formula  symmetry  method  result
SrYSn6  P4/mmm  DFT (r2SCAN)  principal component of the electric field gradient at the strontium site 1.32 ×10²¹ V/m²; ηQ(Sr) 0.00; Sr quadrupolar coupling magnitude 9.72 MHz; highest Sr NQR frequency 1.62 MHz; principal component of the electric field gradient at the yttrium site -1.83 ×10²¹ V/m²; ηQ(Y) 0.00
PbB2Br8  C2/c  r2SCAN+rVV10  principal component of the electric field gradient at the lead site 9.37 ×10²¹ V/m²; ηQ(Pb) 0.79; principal component of the electric field gradient at the boron site -0.63 ×10²¹ V/m²; ηQ(B) 0.54; B quadrupolar coupling magnitude 0.618 MHz; highest B NQR frequency 0.323 MHz
Ca3SiN3H  C2/c  DFT (r2SCAN)  principal component of the electric field gradient at the silicon site 1.76 ×10²¹ V/m²; ηQ(Si) 0.39; principal component of the electric field gradient at the hydrogen site -0.097 ×10²¹ V/m²; ηQ(H) 0.88; H quadrupolar coupling magnitude 0.0067 MHz; highest H NQR frequency 0.0065 MHz
Sr2ScTaO6  Fm-3m  DFT (r2SCAN)  principal component of the electric field gradient at the strontium site 0.00 ×10²¹ V/m²; principal component of the electric field gradient at the scandium site 0.00 ×10²¹ V/m²; principal component of the electric field gradient at the tantalum site 0.00 ×10²¹ V/m²; principal component of the electric field gradient at the oxygen site -0.76 ×10²¹ V/m²; ηQ(O) 0.00; O quadrupolar coupling magnitude 0.469 MHz
Co(NH3)3(CN)3  R-3  r2SCAN+rVV10  principal component of the electric field gradient at the carbon site -5.54 ×10²¹ V/m²; ηQ(C) 0.05
Ca2ZnP2  Cmc21  DFT (r2SCAN)  principal component of the electric field gradient at the zinc site -3.15 ×10²¹ V/m²; ηQ(Zn) 0.94; Zn quadrupolar coupling magnitude 9.31 MHz; highest Zn NQR frequency 2.49 MHz
Mn2P  Pnma  DFT (r2SCAN)  principal component of the electric field gradient at the phosphorus site 2.89 ×10²¹ V/m²; ηQ(P) 0.69
Ti4CoNi  P4/mmm  DFT (r2SCAN)  principal component of the electric field gradient at the cobalt site -1.30 ×10²¹ V/m²; ηQ(Co) 0.00; Co quadrupolar coupling magnitude 13.2 MHz; highest Co NQR frequency 2.84 MHz; principal component of the electric field gradient at the nickel site -1.28 ×10²¹ V/m²; ηQ(Ni) 0.00
Y12Al7As  I4/mcm  DFT (r2SCAN)  principal component of the electric field gradient at the arsenic site 3.38 ×10²¹ V/m²; ηQ(As) 0.00; As quadrupolar coupling magnitude 25.4 MHz; highest As NQR frequency 12.7 MHz
PbTiO3  C2/m  r2SCAN+rVV10  principal component of the electric field gradient at the lead site 15.7 ×10²¹ V/m²; ηQ(Pb) 0.31; principal component of the electric field gradient at the titanium site -3.46 ×10²¹ V/m²; ηQ(Ti) 0.71; Ti quadrupolar coupling magnitude 20.7 MHz; highest Ti NQR frequency 4.20 MHz
SrCaMgSi2O7  P21  DFT (r2SCAN)  principal component of the electric field gradient at the strontium site -6.57 ×10²¹ V/m²; ηQ(Sr) 0.25; Sr quadrupolar coupling magnitude 48.4 MHz; highest Sr NQR frequency 8.03 MHz; principal component of the electric field gradient at the calcium site -2.56 ×10²¹ V/m²; ηQ(Ca) 0.19
Ba2Sn6Bi  P-3m1  DFT (r2SCAN)  principal component of the electric field gradient at the barium site -3.50 ×10²¹ V/m²; ηQ(Ba) 0.00; Ba quadrupolar coupling magnitude 19.9 MHz; highest Ba NQR frequency 9.97 MHz; principal component of the electric field gradient at the tin site 10.7 ×10²¹ V/m²; ηQ(Sn) 0.35